Crystal & Symmetry & Theory & Remark & Energy of formation [eV per atom] \\
\hline
Zn4SnPbTe8 & Amm2 & BEEF-vdW & doubtful: it includes the strain energy of another functional's geometry & -0.28 \\
Ti4CoNi3 & Amm2 & SevenNet-0 (machine-learned potential) & - & -0.44 \\
ordered MgAl0.5In1.5Te4 & C2 & r²SCAN & - & -0.64 \\
ordered Sn0.4Ge0.6Se0.2Te0.8 & Imm2 & r²SCAN & doubtful: it includes the strain energy of another functional's geometry & -0.10 \\